First-principles data

r2SCAN meta-GGA gives an O atom (bonded to 4 Zn; 2.80 Å from the defect) at an O vacancy holding two H (charge +2; as one H on metal and a hydroxyl; the missing O was bonded to 2 In and 2 Zn; nearest metals Zn at 1.9 Å, Zn at 1.9 Å, In at 2.6 Å, In at 2.9 Å and Zn at 3.3 Å) in indium zinc oxide (amorphous, 1 In per 5 Zn) (remark: such values missed their lab check; a learned potential made the glass) a C_Q(¹⁷O) of 3.04 MHz and an asymmetry parameter η of the electric field gradient tensor of 0.38.

r2SCAN meta-GGA gives an O atom (bonded to 3 Ga; 2.73 Å from the defect) at interstitial H (charge +1; as a hydroxyl; nearest metals Ga at 2.4 Å, Ga at 2.4 Å, Ga at 2.5 Å, Ga at 2.5 Å and Ga at 2.6 Å) in amorphous-phase Ga2O3 (remark: such values missed their lab check; a learned potential made the glass) a C_Q(¹⁷O) of 5.34 MHz and an asymmetry parameter η of the electric field gradient tensor of 0.64.

LAK on r²SCAN geometries predicts that an O atom (bonded to 3 In; to 4 In without the defect; 2.92 Å from the defect) at an O vacancy (charge +2; the missing O was bonded to 2 In and 1 Ga; nearest metals In at 1.4 Å, In at 2.5 Å, Zn at 2.9 Å, Ga at 3.0 Å and Zn at 3.3 Å) in amorphous oxide with a metal composition of In:Ga:Zn = 5:1:3 (remark: such values missed their lab check; a learned potential made the glass; includes a lasting rearrangement of the glass) has a C_Q(¹⁷O) of 4.43 MHz.

HSE06 on r²SCAN geometries gives an O atom (bonded to 4 In; 2.99 Å from the defect) at interstitial H (charge -1; as H on metal; nearest metals In at 1.9 Å, In at 2.0 Å, In at 2.9 Å, Zn at 3.1 Å and Zn at 3.4 Å) in indium zinc oxide (amorphous, 5 In per 1 Zn) (remark: such values missed their lab check; a learned potential made the glass; usually not the lowest form at this charge) a C_Q(¹⁷O) of -2.31 MHz.

LAK on r²SCAN geometries gives an O atom (bonded to 4 Zn at 1.93 to 2.08 Å) in gallium zinc oxide (amorphous, 1 Ga per 5 Zn) (sample 7, generated by quenching, no defect introduced) (remark: such values missed their lab check; a learned potential made the glass) a C_Q(¹⁷O) of 3.79 MHz.

LAK on r²SCAN geometries gives an O atom (bonded to 1 In and 2 Ga; 2.84 Å from the defect) at interstitial H (charge +1; as a hydroxyl; nearest metals In at 2.7 Å, In at 2.8 Å, In at 3.0 Å, Ga at 3.2 Å and Ga at 3.3 Å) in amorphous InGaZnO4 of low density (5.53 g/cm³) (remark: such values missed their lab check; a learned potential made the glass; includes a lasting rearrangement of the glass) a C_Q(¹⁷O) of 4.85 MHz.

LAK on r²SCAN geometries gives an O atom (bonded to 1 Ga and 2 Zn at 1.85 to 2.02 Å) in gallium zinc oxide (amorphous, 1 Ga per 1 Zn) (sample 5, generated by quenching, no defect introduced) (remark: such values missed their lab check; a learned potential made the glass) a C_Q(¹⁷O) of 2.63 MHz.

r2SCAN meta-GGA gives an O atom (bonded to 4 In; 3.43 Å from the defect) at interstitial H (charge +1; as a hydroxyl; nearest metals In at 2.5 Å, In at 2.6 Å, In at 2.6 Å, In at 3.0 Å and In at 3.4 Å) in amorphous-phase In2O3 (remark: such values missed their lab check; a learned potential made the glass) a C_Q(¹⁷O) of 1.17 MHz and an asymmetry parameter η of the electric field gradient tensor of 0.64.

r²SCAN with semicore states predicts that an O atom (bonded to 1 In and 2 Ga at 1.84 to 2.14 Å) in indium gallium oxide (amorphous, 1 In per 1 Ga) (sample 8, generated by quenching, no defect introduced) (remark: such values missed their lab check; a learned potential made the glass) has a C_Q(¹⁷O) of 5.22 MHz.

r2SCAN meta-GGA gives an O atom (bonded to 4 In; 2.45 Å from the defect) at interstitial H (charge +1; as a hydroxyl; nearest metals Ga at 2.2 Å, In at 2.6 Å, In at 2.6 Å, In at 2.7 Å and In at 2.7 Å) in indium gallium oxide (amorphous, 3 In per 1 Ga) (remark: such values missed their lab check; a learned potential made the glass; the sign means little, as η is near 1) a C_Q(¹⁷O) of -2.19 MHz and an asymmetry parameter η of the electric field gradient tensor of 0.96.

LAK on r²SCAN geometries gives an O atom (bonded to 1 In and 2 Ga; 3.17 Å from the defect) at an O vacancy holding two H (charge +2; as one H on metal and a hydroxyl; the missing O was bonded to 1 In and 2 Zn; nearest metals Zn at 1.9 Å, Zn at 2.0 Å, In at 2.1 Å, In at 3.3 Å and Ga at 3.4 Å) in amorphous In-Ga-Zn oxide (In:Ga:Zn = 3:1:2) (remark: such values missed their lab check; a learned potential made the glass) a C_Q(¹⁷O) of 4.81 MHz.

HSE06 on r²SCAN geometries predicts that an O atom (bonded to 2 Ga and 1 Zn; 2.12 Å from the defect) at an O vacancy holding one H (charge +1; as H on metal; the missing O was bonded to 2 Ga and 1 Zn; nearest metals Ga at 1.8 Å, Zn at 2.0 Å, Ga at 2.8 Å, Zn at 3.3 Å and Ga at 3.5 Å) in amorphous In-Ga-Zn oxide (In:Ga:Zn = 1:3:2) (remark: such values missed their lab check; a learned potential made the glass; includes a lasting rearrangement of the glass) has a C_Q(¹⁷O) of 5.35 MHz.

LAK on r²SCAN geometries predicts that an O atom (bonded to 3 In and 1 Ga at 1.86 to 2.32 Å) in amorphous oxide with a metal composition of In:Ga:Zn = 1:2:1 (sample 5, generated by quenching, no defect introduced) (remark: such values missed their lab check; a learned potential made the glass; the sign means little, as η is near 1) has a C_Q(¹⁷O) of -2.35 MHz.

r2SCAN meta-GGA gives an O atom (bonded to 3 In and 1 Zn; 3.67 Å from the defect) at interstitial H (charge +1; as a hydroxyl; nearest metals Zn at 2.4 Å, In at 2.8 Å, In at 2.8 Å, In at 2.9 Å and In at 3.2 Å) in indium zinc oxide (amorphous, 2 In per 1 Zn) (remark: such values missed their lab check; a learned potential made the glass) a C_Q(¹⁷O) of 2.25 MHz and an asymmetry parameter η of the electric field gradient tensor of 0.88.

HSE06 on r²SCAN geometries predicts that an O atom (bonded to 1 Ga and 2 Zn; 1.59 Å from the defect) at interstitial H (charge -1; as a hydroxyl; nearest metals Zn at 2.3 Å, Zn at 2.5 Å, Zn at 2.5 Å, Zn at 2.6 Å and Ga at 2.9 Å) in amorphous oxide with a metal composition of In:Ga:Zn = 1:1:4 (remark: such values missed their lab check; a learned potential made the glass; it may ionize in a larger cell; metals trap two of the electrons, and in HSE06 such forms are almost never as stable as charge +1; includes a lasting rearrangement of the glass) has a C_Q(¹⁷O) of -4.40 MHz.

LAK on r²SCAN geometries gives an O atom (bonded to 1 In, 1 Ga and 1 Zn at 1.80 to 2.20 Å) in amorphous oxide with a metal composition of In:Ga:Zn = 1:4:1 (sample 6, generated by quenching, no defect introduced) (remark: such values missed their lab check; a learned potential made the glass) a C_Q(¹⁷O) of -3.71 MHz.